Calculations on Zr3Pt3AlGa2 (Amm2) with PET-OMAD-S (machine-learned potential) (remark: doubtful: the cell and its end members may not have kept one structure) yield an alloy formation enthalpy from the P-62m parent compounds ZrPtGa and ZrPtAl of -3.272 meV/atom.